First-principles data

[PBEsol ΔSCF on r2SCAN+rVV10 geometries] p(2×1)-O/Mo(110) (0.5 ML, threefold hollow), C atom (in C5MoO5; bonded to O and Mo; one of 3 alike) of reacted Mo(CO)6 (split into C5MoO5 (on Mo and O) and CO (on Mo)), θ = 0.89 nm⁻² (remark: its lab check passed, but had no case like this; other products may be lower): core-level C 1s binding energy (from the Fermi level, calibrated to one measured line) = 286.01 eV
[HSE06 ΔSCF on r2SCAN+rVV10 geometries] amorphous InGaZnO₄ surface with OH at an areal density of 6.9 nm⁻², C atom (in C6H15O3Si; bonded to 2 H, O and C; C-O 1.44 Å, C-C 1.52 Å) of the adsorbed product of the step O-H* + Si(OEt)4 → O-Si(OEt)3* + EtOH, θ = 0.86 nm⁻² (remark: its lab check passed, but had no case like this; one small patch, and a learned potential made the glass; the surface is metastable, as it has a lower form; the product may have lower forms): core-level C 1s binding energy (from the vacuum level of the adsorbate-free surface, calibrated to one measured line) = 291.17 eV
[r2SCAN ΔSCF on r2SCAN+rVV10 geometries] hydroxylated α-Al2O3(0001), with 15.3 bridging OH per nm², C atom (in C2H5Al; bonded to 3 H and C) of the adsorbed product of the step O-H* + O-AlEt2* → (O)2AlEt* + C2H6 (earlier: AlEt3 monomer binds at O-H and loses Et as C2H6), coverage 0.73 per nm² (remark: its lab check passed, but had no case like this; the product may have lower forms): core-level C 1s binding energy (from the vacuum level of the adsorbate-free surface, calibrated to one measured line) = 289.27 eV
[PBEsol ΔSCF on r2SCAN geometries] monoclinic HfO2(001) between Ti3AlC(001) electrodes, C atom (bonded to 6 Ti at 2.04 to 2.16 Å; 4.0 Å from the defect's centre; 2.0 Å into the electrode from the electrode's outer plane) at a C vacancy (2.0 Å into the electrode from the electrode's outer plane) in a stack (remark: atoms' shifts narrowly missed their lab check; one small model of the interface; the stack's own moments are left out): core-level C 1s binding energy (from the Fermi level, calibrated to one measured line) = 282.42 eV, core-level C 1s binding-energy shift (relative to the mean line inside the electrode without the defect) = 0.08 eV, initial-state part of the C 1s shift (relative to the mean line inside the electrode without the defect) = 0.11 eV, final-state (screening) part of the C 1s shift (relative to the mean line inside the electrode without the defect) = -0.03 eV
[HSE06 ΔSCF on r2SCAN+rVV10 geometries] clean (100) surface of silicon with p(2×2) ordering of buckled dimers, C atom (in C6H16NSi; bonded to 3 H and C; one of 4 alike) of reacted SiH3(NiPr2) (split into C6H16NSi (on Si) and H (on Si)), θ = 0.85 nm⁻² (remark: its lab check passed, but had no case like this; other products may be lower): core-level C 1s binding energy (from the vacuum level of the adsorbate-free surface, calibrated to one measured line) = 290.51 eV
[r2SCAN ΔSCF on r2SCAN+rVV10 geometries] hydroxylated (1̄11) face of monoclinic-phase HfO₂ bearing 2.3 terminal and 2.3 bridging OH groups per square nanometer, C atom (in C13H17Hf; bonded to 3 C and Hf; one of 2 alike) of the adsorbed product of the step O-H* + Hf(MeCp)2Me(OMe) → O-Hf(MeCp)2Me* + MeOH, θ = 0.76 nm⁻² (remark: its lab check passed, but had no case like this; the product may have lower forms): core-level C 1s binding energy (from the vacuum level of the adsorbate-free surface, calibrated to one measured line) = 289.61 eV
[RPBE ΔSCF on r2SCAN+rVV10 geometries] clean Cu(111), C atom (in C2H5S; bonded to 3 H and C) of the adsorbed product of the step EtSH → SEt* + H* (EtSH dissociates at a bond to H), θ = 1.14 nm⁻² (remark: its lab check passed, but had no case like this; the product may have lower forms): core-level C 1s binding energy (from the Fermi level, calibrated to one measured line) = 284.64 eV
[PBEsol ΔSCF on r2SCAN+rVV10 geometries] CH₃-functionalized a-SiO₂ with 4.1 Si-CH₃ sites per nm², surface C atom (bonded to 3 H, and to C of the adsorbate; 1.3 Å above the adsorbate-free surface's top heavy atom) beside reacted 3-hexyne (turned into C7H13 (with CH3 from the slab, on Si)), θ = 0.69 nm⁻² (remark: its lab check passed, but had no case like this; one small patch, and a learned potential made the glass; other products may be lower): core-level C 1s binding energy (from the vacuum level of the adsorbate-free surface, calibrated to one measured line) = 289.70 eV
[PBEsol ΔSCF on r2SCAN+rVV10 geometries] clean Rh(111), C atom (bonded to 2 F, and to 2 Rh of the surface) of intact adsorbed CF2, θ = 1.01 nm⁻² (remark: its lab check passed, but had no case like this): core-level C 1s binding energy (from the Fermi level, calibrated to one measured line) = 287.11 eV
[r2SCAN ΔSCF on r2SCAN+rVV10 geometries] gaseous N,N'-diisopropylacetamidine (HiPr-amd), C atom (bonded to H, N and 2 C; C-N 1.45 Å, C-C 1.52 to 1.53 Å), one molecule in free space: core-level C 1s binding energy (from the vacuum level, calibrated to one measured line) = 290.78 eV, core-level C 1s binding-energy shift (relative to C bonded to 4 H in gaseous CH4) = -0.06 eV, initial-state part of the C 1s shift (relative to C bonded to 4 H in gaseous CH4) = 1.05 eV, final-state (screening) part of the C 1s shift (relative to C bonded to 4 H in gaseous CH4) = -1.11 eV
[RPBE ΔSCF on r2SCAN+rVV10 geometries] clean Ru(0001), C atom (in CH3O2S; bonded to 3 H and S) of reacted MeSO3H (split into CH3O2S (on Ru) and OH (on Ru)), θ = 0.99 nm⁻² (remark: its lab check passed, but had no case like this; other products may be lower): core-level C 1s binding energy (from the Fermi level, calibrated to one measured line) = 285.20 eV
[PBEsol ΔSCF on r2SCAN+rVV10 geometries] bare NiSi(010), in the setting Pnma, whose b is the shortest axis, C atom (in CH3; bonded to 3 H, and to Si of the surface; one of 2 alike) of reacted InMe3 (split into CH3In (on Ni and Si) and 2 × CH3 (on Si)), coverage 0.89 per nm² (remark: its lab check passed, but had no case like this; the thin slab distorts; the surface is metastable, as it has a lower form; other products may be lower): core-level C 1s binding energy (from the Fermi level, calibrated to one measured line) = 283.64 eV
[r2SCAN ΔSCF on r2SCAN+rVV10 geometries] clean CoSi₂(111) with the surface stacking sequence Si/Co/Si, C atom (bonded to H, 2 C and Hf; one of 5 alike) of intact adsorbed HfCp(NMe2)3, θ = 0.91 nm⁻² (remark: its lab check passed, but had no case like this; the hole is probably overscreened in this small cell; a charge-transfer final state, so the main line may lie higher): core-level C 1s binding energy (from the Fermi level, calibrated to one measured line) = 285.19 eV
[HSE06 ΔSCF on r2SCAN+rVV10 geometries] gaseous tricarbonyl(methylcyclopentadienyl)manganese (Mn(MeCp)(CO)3), C atom (bonded to 3 H and C), isolated molecule (remark: its lab check passed, but lacked some of these elements): core-level C 1s binding energy (from the vacuum level, calibrated to one measured line) = 291.16 eV, core-level C 1s binding-energy shift (relative to C bonded to 4 H in gaseous CH4) = 0.32 eV
[PBEsol ΔSCF on r2SCAN+rVV10 geometries] clean Co(0001), C atom (in C10H8Co; bonded to H, 2 C and Co; one of 8 alike) of reacted CoCp2 (split into C10H8Co (on Co) and 2 × H (on Co)), θ = 1.19 nm⁻² (remark: its lab check passed, but had no case like this; other products may be lower): core-level C 1s binding energy (from the Fermi level, calibrated to one measured line) = 284.67 eV
[HSE06 ΔSCF on r2SCAN+rVV10 geometries] hydroxylated m-ZrO₂(1̄11) at a bridging OH coverage of 4.5 nm⁻², C atom (in C3H5O2; bonded to 2 O and C) of reacted EtCOOH (split into C3H5O2 (on Zr) and H (on O)), θ = 0.75 nm⁻² (remark: its lab check passed, but had no case like this; other products may be lower; less sure, as electrons probably drifted into a level that the hole pulls down): core-level C 1s binding energy (from the vacuum level of the adsorbate-free surface, calibrated to one measured line) = 293.40 eV
[r2SCAN ΔSCF on r2SCAN+rVV10 geometries] bare RuAl(110), C atom (bonded to H and 2 C, and to Ru and Al of the surface; one of 2 alike) of intact adsorbed (benzene)(1,3-cyclohexadiene)ruthenium, coverage 1.00 per nm² (remark: its lab check passed, but had no case like this; partly dissociated, with a bond stretched by over 18%; at best metastable, as a reacted form is lower): core-level C 1s binding energy (from the Fermi level, calibrated to one measured line) = 284.38 eV
[r2SCAN ΔSCF on r2SCAN+rVV10 geometries] clean Ir(111), C atom (bonded to 2 H and 2 C) of intact adsorbed CpH, θ = 0.98 nm⁻² (remark: its lab check passed, but had no case like this): core-level C 1s binding energy (from the Fermi level, calibrated to one measured line) = 283.99 eV
[PBEsol ΔSCF on r2SCAN+rVV10 geometries] clean (001) face of TiSi₂ in the C54 structure, C atom (bonded to 3 H and N; one of 2 alike) of intact adsorbed HNMe2, θ = 0.64 nm⁻² (remark: its lab check passed, but had no case like this; the thin slab distorts; the surface is metastable, as it has a lower form): core-level C 1s binding energy (from the Fermi level, calibrated to one measured line) = 286.35 eV
[PBEsol ΔSCF on r2SCAN+rVV10 geometries] hydroxylated (0001) slab of wurtzite ZnO (bridging OH: 5.6 nm⁻²), C atom (in CH4InO; bonded to 3 H and In) of the adsorbed product of the step O-InMe2* + H2O → O-InMe(OH)* + CH4 (earlier: InMe3 binds at O-H and loses Me as CH4), θ = 0.92 nm⁻² (remark: its lab check passed, but had no case like this; the slab has an unscreened polarization field; the slab's own field lowers the top's lines by roughly 0.2 eV against the substrate's; the product may have lower forms): core-level C 1s binding energy (from the vacuum level of the adsorbate-free surface, calibrated to one measured line) = 287.78 eV
[PBEsol ΔSCF on r2SCAN+rVV10 geometries] bare W(110), C atom (in C6H5CoO; bonded to H, 2 C and Co; one of 5 alike) of reacted CoCp(CO)2 (split into C6H5CoO (on W) and CO (on W)), coverage 0.88 per nm² (remark: its lab check passed, but had no case like this; other products may be lower): core-level C 1s binding energy (from the Fermi level, calibrated to one measured line) = 284.62 eV
[PBEsol ΔSCF on r2SCAN+rVV10 geometries] gaseous triisobutylaluminium (Al(iBu)3), C atom (bonded to 3 H and C; one of 6 alike), one molecule in free space (remark: its lab check passed, but lacked some of these elements): core-level C 1s binding energy (from the vacuum level, calibrated to one measured line) = 290.15 eV, core-level C 1s binding-energy shift (relative to C bonded to 4 H in gaseous CH4) = -0.69 eV